Crystal & Case & Functional & Remark & E − 0.75 E(perovskite BaTiO3) − 0.25 E(perovskite NaNbO3) [meV per formula unit] \\
\hline
BaTiO3 in the perovskite structure with 2 Na and 2 Nb substituting for Ba and Ti, respectively, per 8 f.u. & single quasirandom atomic arrangement, relaxed to σij = 0 & r2SCAN+rVV10 & not checked against measurements & 87.2 \\